Calculated properties

According to r²SCAN+rVV10 on r²SCAN geometries, decohesion at a (111) layer of interstitial nitrogen atoms in iridium (Ir) (space group Fm-3m) (3.91 N atoms/nm² (1 per 4 primitive surface cells), charge-neutral supercell, cleaved between atomic layers 2.22 Å apart) (remark: not checked against measurements) has a change in unrelaxed cleavage energy per N atom with respect to the pristine crystal of -2.01 eV, a maximum traction under rigid separation (estimated at the r2SCAN peak-traction opening) of 40.0 GPa and a relative change in cohesive strength vs. the pure crystal (estimated at the r2SCAN peak-stress separation) of -11.2 %.